According to RPA@r2SCAN, monoclinic HfZr₂N₄ (space group No. 8) has an energy of mixing from Hf3N4 and Zr3N4 in the C2/m structure of 2.537 meV/atom.
At the DFT-LDA level, monoclinic Hf₂ZrN₄ (space group No. 12) (remark: doubtful: it includes the strain energy of another functional's geometry) shows an energy of mixing from Hf3N4 and Zr3N4 in the C2/m structure of 3.708 meV/atom.